Relaxed structures from a DFT study of these cases:
- atomic P on the W(100) surface; 1.2 P atoms/nm²
- subsurface interstitial P under the W(100) surface; 1.2 P atoms/nm²

They can include metastable forms, forms that only their symmetry keeps from distorting, and reference structures, such as a clean host or a free molecule. Many lattices were held, and may come from another functional. Learned potentials proposed many of the starting structures, and made any amorphous part.

A slab (1 P and 56 W atoms), relaxed in rev-vdW-DF2 with the first 16 atoms held:
57
Lattice="8.9724 0 0 0 8.9724 0 0 0 23" pbc="T T F"
W 2.243 0 5.5
W 6.729 0 5.5
W 0 2.243 5.5
W 4.486 2.243 5.5
W 2.243 4.486 5.5
W 6.729 4.486 5.5
W 0 6.729 5.5
W 4.486 6.729 5.5
W 0 0 7.086
W 4.486 0 7.086
W 2.243 2.243 7.086
W 6.729 2.243 7.086
W 0 4.486 7.086
W 4.486 4.486 7.086
W 2.243 6.729 7.086
W 6.729 6.729 7.086
W 2.243 0.001 8.66
W 0.001 2.244 8.659
W 4.485 2.244 8.659
W 2.243 4.487 8.659
W 6.729 4.483 8.661
W 0 6.731 8.662
W 4.486 6.731 8.661
W 6.729 8.968 8.659
W 0 0 10.249
W 4.486 0 10.249
W 6.729 2.241 10.244
W 2.243 6.731 10.247
W 2.243 2.247 10.257
W 4.488 4.489 10.253
W 8.971 4.489 10.254
W 6.729 6.723 10.26
W 4.492 2.258 11.812
W 8.966 2.258 11.812
W 2.243 4.492 11.809
W 6.729 4.469 11.826
W 4.49 6.735 11.823
W 8.968 6.735 11.823
W 6.729 8.948 11.808
W 2.243 8.964 11.825
W 4.5 0.033 13.417
W 8.959 0.032 13.416
W 2.243 2.241 13.392
W 6.729 2.203 13.394
W 2.243 6.714 13.405
W 4.488 4.504 13.453
W 8.971 4.504 13.454
W 6.73 6.678 13.458
W 4.498 2.348 14.908
W 8.96 2.347 14.907
W 6.729 4.197 14.908
W 2.244 4.435 14.882
W 0.086 6.958 14.895
W 4.402 6.96 14.895
W 6.728 8.765 14.868
W 2.242 8.852 14.935
P 2.242 2.177 15.996

A slab (1 P and 56 W atoms), relaxed in rev-vdW-DF2 with the first 16 atoms held:
57
Lattice="8.9724 0 0 0 8.9724 0 0 0 23" pbc="T T F"
W 2.243 0 5.5
W 6.729 0 5.5
W 0 2.243 5.5
W 4.486 2.243 5.5
W 2.243 4.486 5.5
W 6.729 4.486 5.5
W 0 6.729 5.5
W 4.486 6.729 5.5
W 0 0 7.086
W 4.486 0 7.086
W 2.243 2.243 7.086
W 6.729 2.243 7.086
W 0 4.486 7.086
W 4.486 4.486 7.086
W 2.243 6.729 7.086
W 6.729 6.729 7.086
W 2.243 0 8.67
W 0.001 2.242 8.655
W 4.484 2.239 8.651
W 2.245 4.49 8.651
W 6.729 4.487 8.655
W 0.004 6.732 8.651
W 4.487 6.729 8.67
W 6.725 8.97 8.651
W 0.002 0.001 10.248
W 2.243 2.242 10.248
W 6.722 2.236 10.23
W 0.007 4.493 10.23
W 4.487 4.488 10.248
W 6.728 6.729 10.248
W 2.256 6.742 10.283
W 4.474 8.96 10.283
W 6.701 0.001 11.774
W 4.487 2.215 11.773
W 8.958 2.258 11.808
W 2.242 4.514 11.773
W 6.744 4.472 11.808
W 0.028 6.728 11.774
W 2.241 0.003 11.881
W 4.488 6.726 11.881
W 6.697 2.212 13.394
W 2.252 2.295 13.389
W 4.478 4.435 13.389
W 0.033 4.517 13.394
W 6.778 6.738 13.387
W 8.925 8.964 13.386
W 2.249 6.737 13.562
W 4.48 8.965 13.563
W 6.808 0.022 14.843
W 4.502 2.303 14.841
W 2.227 4.428 14.841
W 8.897 6.706 14.843
W 8.821 2.384 14.962
W 6.877 4.344 14.962
W 1.77 0.477 15.082
W 4.96 6.254 15.082
P 3.36 7.847 15.696

A slab (1 P and 56 W atoms), relaxed in rev-vdW-DF2 with the first 16 atoms held:
57
Lattice="8.9724 0 0 0 8.9724 0 0 0 23" pbc="T T F"
W 2.243 0 5.5
W 6.729 0 5.5
W 0 2.243 5.5
W 4.486 2.243 5.5
W 2.243 4.486 5.5
W 6.729 4.486 5.5
W 0 6.729 5.5
W 4.486 6.729 5.5
W 0 0 7.086
W 4.486 0 7.086
W 2.243 2.243 7.086
W 6.729 2.243 7.086
W 0 4.486 7.086
W 4.486 4.486 7.086
W 2.243 6.729 7.086
W 6.729 6.729 7.086
W 2.243 0 8.661
W 6.729 0.005 8.665
W 4.488 2.243 8.655
W 8.97 2.243 8.655
W 2.243 4.486 8.661
W 6.729 4.481 8.664
W 4.488 6.73 8.657
W 8.97 6.73 8.657
W 2.243 6.729 10.221
W 6.729 6.728 10.218
W 4.489 0.003 10.255
W 8.97 0.003 10.255
W 2.243 2.243 10.254
W 6.729 2.243 10.263
W 4.488 4.483 10.255
W 8.97 4.483 10.255
W 2.243 0.028 11.795
W 6.729 0 11.836
W 4.492 2.243 11.799
W 8.967 2.243 11.799
W 2.243 4.458 11.795
W 6.729 4.482 11.832
W 4.489 6.729 11.808
W 8.969 6.729 11.808
P 6.728 6.73 12.995
W 2.243 6.73 13.296
W 0.086 0.042 13.457
W 4.401 0.043 13.457
W 2.243 2.244 13.496
W 6.729 2.245 13.49
W 0.086 4.446 13.458
W 4.401 4.446 13.458
W 6.73 4.915 14.721
W 6.73 8.573 14.727
W 0.006 2.245 14.825
W 4.481 2.245 14.825
W 2.244 4.917 14.984
W 0.029 6.735 15.003
W 4.46 6.736 15.001
W 2.244 8.542 14.986
W 6.73 6.741 16.415

A slab (1 P and 56 W atoms), relaxed in rev-vdW-DF2 with the first 16 atoms held:
57
Lattice="8.9724 0 0 0 8.9724 0 0 0 23" pbc="T T F"
W 2.243 0 5.5
W 6.729 0 5.5
W 0 2.243 5.5
W 4.486 2.243 5.5
W 2.243 4.486 5.5
W 6.729 4.486 5.5
W 0 6.729 5.5
W 4.486 6.729 5.5
W 0 0 7.086
W 4.486 0 7.086
W 2.243 2.243 7.086
W 6.729 2.243 7.086
W 0 4.486 7.086
W 4.486 4.486 7.086
W 2.243 6.729 7.086
W 6.729 6.729 7.086
W 0.032 2.21 8.626
W 4.409 2.236 8.637
W 2.32 4.494 8.637
W 6.697 4.519 8.627
W 0.008 6.803 8.638
W 6.721 8.899 8.638
W 2.231 0.013 8.691
W 4.498 6.716 8.691
W 8.962 0.001 10.321
W 6.334 1.856 10.334
W 2.234 2.252 10.319
P 7.851 3.364 10.307
W 4.495 4.477 10.319
W 0.395 4.874 10.334
W 6.739 6.728 10.321
W 2.299 6.792 10.314
W 4.43 8.91 10.314
W 2.24 0.017 11.931
W 4.489 6.712 11.931
W 0 2.206 12.002
W 4.378 2.24 11.989
W 2.351 4.49 11.989
W 6.73 4.523 12.002
W 8.961 6.816 11.995
W 6.741 8.886 11.995
W 6.656 2.212 13.548
W 0.073 4.517 13.547
W 2.231 6.748 13.539
W 4.499 8.953 13.539
W 0.051 0.002 13.593
W 2.197 2.239 13.587
W 4.532 4.49 13.586
W 6.678 6.727 13.592
W 6.969 0.005 15.039
W 4.249 2.223 15.032
W 8.692 2.267 15.02
W 2.481 4.507 15.032
W 7.009 4.462 15.02
W 4.228 6.736 15.045
W 8.731 6.723 15.039
W 2.501 8.965 15.045

A slab (1 P and 56 W atoms), relaxed in rev-vdW-DF2 with the first 16 atoms held:
57
Lattice="8.9724 0 0 0 8.9724 0 0 0 23" pbc="T T F"
W 2.243 0 5.5
W 6.729 0 5.5
W 0 2.243 5.5
W 4.486 2.243 5.5
W 2.243 4.486 5.5
W 6.729 4.486 5.5
W 0 6.729 5.5
W 4.486 6.729 5.5
W 0 0 7.086
W 4.486 0 7.086
W 2.243 2.243 7.086
W 6.729 2.243 7.086
W 0 4.486 7.086
W 4.486 4.486 7.086
W 2.243 6.729 7.086
W 6.729 6.729 7.086
W 6.74 0.079 8.633
W 4.476 2.164 8.633
W 2.169 4.477 8.634
W 6.759 4.456 8.639
W 0.074 6.739 8.634
W 4.456 6.759 8.639
W 8.959 2.256 8.69
W 2.256 8.959 8.69
W 0.062 0.057 10.316
W 2.181 2.186 10.316
W 6.72 2.245 10.316
W 4.105 4.09 10.314
W 0.004 4.498 10.318
P 5.607 5.608 10.338
W 2.239 6.718 10.318
W 7.111 7.125 10.314
W 4.496 8.97 10.316
W 8.941 2.262 11.932
W 2.274 8.953 11.932
W 6.757 0.094 11.989
W 4.458 2.149 11.989
W 2.175 4.473 11.992
W 6.79 4.458 11.994
W 0.068 6.742 11.992
W 4.425 6.758 11.994
W 0.057 0.023 13.546
W 2.186 2.22 13.547
W 4.502 4.461 13.531
W 6.713 6.754 13.531
W 6.684 2.25 13.583
W 0.041 4.486 13.587
W 2.202 6.729 13.588
W 4.531 8.966 13.583
W 4.209 2.252 15.036
W 8.725 2.262 15.033
W 2.515 4.473 15.044
W 6.951 4.524 15.019
W 4.264 6.692 15.019
W 8.7 6.742 15.043
W 2.491 8.953 15.033
W 7.007 8.963 15.036

A slab (1 P and 56 W atoms), relaxed in rev-vdW-DF2 with the first 16 atoms held:
57
Lattice="8.9724 0 0 0 8.9724 0 0 0 23" pbc="T T F"
W 2.243 0 5.5
W 6.729 0 5.5
W 0 2.243 5.5
W 4.486 2.243 5.5
W 2.243 4.486 5.5
W 6.729 4.486 5.5
W 0 6.729 5.5
W 4.486 6.729 5.5
W 0 0 7.086
W 4.486 0 7.086
W 2.243 2.243 7.086
W 6.729 2.243 7.086
W 0 4.486 7.086
W 4.486 4.486 7.086
W 2.243 6.729 7.086
W 6.729 6.729 7.086
W 4.494 2.243 8.652
W 8.943 2.221 8.671
W 2.272 4.508 8.672
W 6.721 4.486 8.652
W 0.003 6.741 8.657
W 4.496 6.741 8.671
W 2.24 8.96 8.657
W 6.719 8.961 8.671
W 2.291 2.189 10.186
W 6.663 2.229 10.248
W 4.553 4.501 10.248
W 8.924 4.54 10.186
W 4.477 0.009 10.28
W 6.739 6.72 10.28
W 2.258 6.782 10.264
W 8.957 8.919 10.263
P 1.122 3.366 11.76
W 2.231 0.007 11.891
W 4.455 2.268 11.889
W 6.761 4.462 11.888
W 0.012 6.722 11.891
W 4.535 6.796 11.885
W 6.68 8.906 11.884
W 8.551 1.884 12.033
W 2.667 4.846 12.035
W 4.494 0.014 13.498
W 6.721 6.716 13.498
W 6.536 2.208 13.626
W 2.223 2.251 13.565
W 0.02 4.479 13.564
W 4.682 4.521 13.627
W 2.212 6.852 13.604
W 0.03 8.851 13.603
W 8.643 2.096 15.009
W 2.573 4.634 15.009
W 4.298 6.818 15.029
W 6.917 8.884 15.029
W 2.504 0.106 15.057
W 4.211 2.264 15.057
W 7.005 4.464 15.058
W 8.712 6.624 15.057

A slab (1 P and 56 W atoms), relaxed in rev-vdW-DF2 with the first 16 atoms held:
57
Lattice="8.9724 0 0 0 8.9724 0 0 0 23" pbc="T T F"
W 2.243 0 5.5
W 6.729 0 5.5
W 0 2.243 5.5
W 4.486 2.243 5.5
W 2.243 4.486 5.5
W 6.729 4.486 5.5
W 0 6.729 5.5
W 4.486 6.729 5.5
W 0 0 7.086
W 4.486 0 7.086
W 2.243 2.243 7.086
W 6.729 2.243 7.086
W 0 4.486 7.086
W 4.486 4.486 7.086
W 2.243 6.729 7.086
W 6.729 6.729 7.086
W 6.737 4.486 8.346
W 2.24 0 8.707
W 6.734 0 8.692
W 0.01 2.233 8.695
W 4.473 2.224 8.682
W 2.235 4.486 8.684
W 0.01 6.739 8.695
W 4.474 6.748 8.682
W 0.008 0 10.315
W 4.481 0 10.315
W 2.238 2.234 10.311
W 6.732 2.166 10.319
W 0.063 4.486 10.333
W 4.392 4.486 10.272
W 2.238 6.738 10.311
W 6.732 6.806 10.319
P 6.688 4.486 10.543
W 2.258 0 11.889
W 4.477 2.231 11.947
W 2.285 4.486 11.924
W 4.477 6.741 11.947
W 6.746 0 11.958
W 8.967 2.239 11.984
W 8.967 6.734 11.984
W 6.896 4.486 12.71
W 0.051 0 13.524
W 4.5 0 13.522
W 2.239 2.224 13.517
W 2.24 6.749 13.517
W 4.469 4.486 13.588
W 6.664 2.132 13.695
W 0.304 4.487 13.703
W 6.665 6.84 13.695
W 2.467 0 15.021
W 7.076 0 15.142
W 4.197 2.185 15.076
W 8.796 2.169 15.087
W 2.538 4.486 15.113
W 4.197 6.787 15.076
W 8.797 6.803 15.087
W 7.232 4.486 15.208

A slab (1 P and 56 W atoms), relaxed in rev-vdW-DF2 with the first 16 atoms held:
57
Lattice="8.9724 0 0 0 8.9724 0 0 0 23" pbc="T T F"
W 2.243 0 5.5
W 6.729 0 5.5
W 0 2.243 5.5
W 4.486 2.243 5.5
W 2.243 4.486 5.5
W 6.729 4.486 5.5
W 0 6.729 5.5
W 4.486 6.729 5.5
W 0 0 7.086
W 4.486 0 7.086
W 2.243 2.243 7.086
W 6.729 2.243 7.086
W 0 4.486 7.086
W 4.486 4.486 7.086
W 2.243 6.729 7.086
W 6.729 6.729 7.086
W 6.727 4.486 8.623
W 2.239 0 8.669
W 6.719 0 8.664
W 0.004 2.237 8.657
W 4.476 2.246 8.673
W 2.259 4.486 8.667
W 0.004 6.736 8.657
W 4.476 6.726 8.673
W 0.003 0 10.229
W 4.446 0 10.25
W 6.712 2.217 10.224
W 0.057 4.486 10.23
W 6.711 6.756 10.224
W 2.237 2.252 10.279
W 4.488 4.486 10.281
W 2.237 6.72 10.278
P 6.888 4.487 11.253
W 2.202 0 11.843
W 6.687 0 11.791
W 0.008 2.2 11.815
W 0.008 6.771 11.816
W 4.42 2.158 11.868
W 2.272 4.486 11.915
W 4.42 6.814 11.868
W 5.308 4.486 13.011
W 8.612 4.486 13.294
W 8.959 0 13.412
W 6.76 2.167 13.374
W 6.76 6.805 13.373
W 4.38 0 13.497
W 2.155 2.297 13.578
W 2.156 6.674 13.576
W 3.323 4.485 14.637
W 8.839 2.083 14.942
W 8.84 6.89 14.942
W 2.1 8.97 14.881
W 6.526 8.971 14.932
W 4.793 2.264 14.962
W 4.792 6.709 14.962
W 6.526 4.488 15.199
W 0.762 4.486 15.486

A slab (1 P and 56 W atoms), relaxed in rev-vdW-DF2 with the first 16 atoms held:
57
Lattice="8.9724 0 0 0 8.9724 0 0 0 23" pbc="T T F"
W 2.243 0 5.5
W 6.729 0 5.5
W 0 2.243 5.5
W 4.486 2.243 5.5
W 2.243 4.486 5.5
W 6.729 4.486 5.5
W 0 6.729 5.5
W 4.486 6.729 5.5
W 0 0 7.086
W 4.486 0 7.086
W 2.243 2.243 7.086
W 6.729 2.243 7.086
W 0 4.486 7.086
W 4.486 4.486 7.086
W 2.243 6.729 7.086
W 6.729 6.729 7.086
W 2.242 0 8.656
W 6.729 0 8.668
W 4.489 2.25 8.667
W 8.966 2.246 8.657
W 2.246 4.486 8.671
W 6.728 4.486 8.652
W 4.489 6.723 8.667
W 8.966 6.726 8.657
W 0.002 0 10.246
W 4.479 0 10.239
W 2.238 2.237 10.242
W 0.001 4.486 10.246
W 4.503 4.486 10.247
W 2.237 6.736 10.242
W 6.729 2.251 10.255
W 6.729 6.721 10.255
P 6.782 4.485 11.594
W 2.231 0 11.807
W 6.734 0 11.791
W 0.004 2.217 11.806
W 4.46 2.214 11.815
W 2.232 4.486 11.801
W 0.004 6.755 11.806
W 4.46 6.758 11.815
W 4.481 0 13.434
W 2.209 2.223 13.44
W 6.715 2.218 13.425
W 4.474 4.486 13.351
W 8.928 4.486 13.393
W 2.209 6.75 13.441
W 6.715 6.755 13.426
W 8.971 0 13.481
W 6.7 0.001 14.822
W 8.917 2.342 14.808
W 8.916 6.629 14.809
W 2.367 0.002 14.857
W 4.442 2.35 14.897
W 2.328 4.486 14.873
W 6.581 4.486 14.915
W 4.443 6.622 14.897
W 4.484 4.486 16.34
